Simulation summary

tetragonal Tm10S19 in P4_2/n by r2SCAN shifted to the HSE06 gap => n(E ⊥ c) at 589 nm 3.48, index of refraction along c at a wavelength of 589 nm 2.83
monoclinic Ag2TcCl4F2 in C2/m by r2SCAN+rVV10 shifted to the HSE06 gap => refractive index n for 589 nm light polarised at 38° to the c axis 2.04, refractive index n at 42° from [100] (λ = 589 nm) 2.26, refractive index n along [010] at λ = 589 nm 2.36
RbAuNpTe3 in Cmcm by r2SCAN+rVV10 shifted to the HSE06 gap => n (E ∥ a, λ = 589 nm) 3.34, refractive index n along [010] at λ = 589 nm 2.80, index of refraction along c at a wavelength of 589 nm 3.14
monoclinic Ni13Al4Sb2Si2O28 in C2/m by r2SCAN+U shifted to the HSE06 gap => RI at 589 nm (close to the ab-plane normal) 1.91, refractive index n at 6° from [100] (λ = 589 nm) 1.94, refractive index n along [010] at λ = 589 nm 1.94
Ge2ON2 in Cmc21 by r2SCAN shifted to the HSE06 gap => n (E ∥ a, λ = 589 nm) 1.87, refractive index n along [010] at λ = 589 nm 1.94, index of refraction along c at a wavelength of 589 nm 1.97 [measured: Ge2ON2 (phase not stated): refractive index = 1.8 (film, GeO2 layer nitrided by long ammonia anneal)]
C14H20Cl2N2Na2O7S2 in C2 by r2SCAN+rVV10 shifted to the HSE06 gap => refractive index n along [010] at λ = 589 nm 1.67, refractive index n for 589 nm light polarised at 34° to the c axis 1.75, refractive index n at 45° from [100] (λ = 589 nm) 1.82
monoclinic AgPuS2 in P2_1/m by r2SCAN shifted to the HSE06 gap => refractive index at 589 nm nearly parallel to a* 2.40, refractive index n for 589 nm light polarised at 9° to the c axis 2.63, refractive index n along [010] at λ = 589 nm 2.71
orthorhombic NaCdSb in Pnma by r2SCAN+rVV10 shifted to the HSE06 gap => n (E ∥ a, λ = 589 nm) 4.43, refractive index n along [010] at λ = 589 nm 3.86, index of refraction along c at a wavelength of 589 nm 4.40
CrRuP in Pnma by r2SCAN shifted to the HSE06 gap => n (E ∥ a, λ = 589 nm) 4.62, refractive index n along [010] at λ = 589 nm 4.71, index of refraction along c at a wavelength of 589 nm 5.18
trigonal bismuth oxysulfide in P-3m1 by r2SCAN shifted to the HSE06 gap + spin-orbit coupling => n(E ⊥ c) at 589 nm 3.81, index of refraction along c at a wavelength of 589 nm 3.79
triclinic CsCrUS4 in P-1 by r2SCAN+rVV10 shifted to the HSE06 gap => refractive index n at 44° from [100] (λ = 589 nm) 1.88, RI at 589 nm (close to the ab-plane normal) 2.64, refractive index n at 34° from [010] (λ = 589 nm) 3.66
rhombohedral NaFeO3 in R-3 by r2SCAN+U shifted to the HSE06 gap => n(E ⊥ c) at 589 nm 3.26, index of refraction along c at a wavelength of 589 nm 2.62